r2SCAN meta-GGA predicts that Si6CSnGe4 in Cm (remark: doubtful: it includes the strain energy of another functional's geometry) has an excess enthalpy over a mechanical mixture of Cm Si6CSn5 and Cm Si6CGe5 of 9.500 meV per atom.